DFT results

At the PBEsol level, Co substituting for Ni at the Σ5 (210)[001] symmetric tilt grain boundary in NiAl with the CsCl structure (Γ = 1/0.73 atoms/nm²) (remark: not checked against measurements) shows an energy change on moving the solute from a substitutional site in bulk NiAl to the most stable segregation site of 0.03 eV.